Computed values

| Formula | Symmetry | Case | Method | Result |
|---|---|---|---|---|
| YCuRh2C | P4/mmm | - | r2SCAN+D3(BJ)-ATM | density of electronic states g(E) within roughly 0.2 eV on either side of the Fermi level 0.617 states/eV per atom |
| Ag3 Ta1 Ti4 | P4/mmm | - | HSE06 | density of electronic states g(E) within roughly 0.2 eV on either side of the Fermi level 0.739 states/eV per atom |
| NbFe4Pd | F-43m | - | HISS | density of electronic states g(E) within roughly 0.2 eV on either side of the Fermi level 0.484 states/eV per atom; spin polarization around the Fermi energy -23.25 %; largest atomic spin magnetic moment 3.074 μB |
| In2 Zn1 Zr1 | I4/mmm | - | r2SCAN | density of electronic states g(E) within roughly 0.2 eV on either side of the Fermi level 0.644 states/eV per atom; mean magnitude of the group velocity on the Fermi surface 5.127 10⁵ m/s; free-carrier plasma energy averaged over all directions 5.050 eV; in-plane Drude plasma frequency 5.090 eV; c-axis Drude plasma frequency 4.970 eV; orientation-averaged ρλ product 11.29 10⁻¹⁶ Ω m² |
| Mo1 Pt3 | I4/mmm | - | LDA+SOC | density of electronic states g(E) within roughly 0.2 eV on either side of the Fermi level 0.800 states/eV per atom |
| MgZrCuAg | F-43m | on the lattice of MgZrAuAg | PBEsol | density of electronic states g(E) within roughly 0.2 eV on either side of the Fermi level 0.527 states/eV per atom; mean magnitude of the group velocity on the Fermi surface 4.481 10⁵ m/s; free-carrier plasma energy averaged over all directions 4.001 eV; orientation-averaged ρλ product 15.80 10⁻¹⁶ Ω m² |
| Ge1 Hf2 | I4/mcm | (001) plane strained biaxially by -3% | rev-vdW-DF2 | density of electronic states g(E) within roughly 0.2 eV on either side of the Fermi level 0.512 states/eV per atom; ΔE vs. the undeformed cell 32.62 meV/atom; average of the two in-plane principal stresses (tension taken as positive) -8.636 GPa |
| Cu2 Mn1 Ni1 | I4/mmm | with the lattice vectors of MnPtCu2 | HSE06 | density of electronic states g(E) within roughly 0.2 eV on either side of the Fermi level 0.257 states/eV per atom; spin polarization around the Fermi energy -6.42 %; largest atomic spin magnetic moment 4.299 μB |
| CoPt3Al4 | R3 | at 6 GPa | PBEsol | density of electronic states g(E) within roughly 0.2 eV on either side of the Fermi level 0.588 states/eV per atom |
| Cu1 Nb1 Zn2 | P4/mmm | - | vdW-DF-C09 | density of electronic states g(E) within roughly 0.2 eV on either side of the Fermi level 0.381 states/eV per atom; mean magnitude of the group velocity on the Fermi surface 6.575 10⁵ m/s |
| Mg1 N1 Y3 | Pm-3m | with the lattice vectors of MgSc3N | r2SCAN | density of electronic states g(E) within roughly 0.2 eV on either side of the Fermi level 0.698 states/eV per atom |
| BaZn2GeAs | I4mm | - | HSE06 | density of electronic states g(E) within roughly 0.2 eV on either side of the Fermi level 0.351 states/eV per atom |
| Ba2MnO2Cl2 | I4/mmm | on the lattice of Sr2MnO2Cl2 | r2SCAN | density of electronic states g(E) within roughly 0.2 eV on either side of the Fermi level 0.091 states/eV per atom; spin polarization around the Fermi energy -17.82 %; largest atomic spin magnetic moment 4.185 μB |
| Au4SnSiBi4 | Pm | +1.5% biaxial strain in the (001) plane | PBEsol | density of electronic states g(E) within roughly 0.2 eV on either side of the Fermi level 0.478 states/eV per atom; average of the two in-plane principal stresses (tension taken as positive) 0.766 GPa |
| Al1 W3 Zr2 | R-3m | - | HSE06 | density of electronic states g(E) within roughly 0.2 eV on either side of the Fermi level 0.808 states/eV per atom |
| Zr2N | R-3m | - | HSE06 | density of electronic states g(E) within roughly 0.2 eV on either side of the Fermi level 0.571 states/eV per atom; mean magnitude of the group velocity on the Fermi surface 4.873 10⁵ m/s |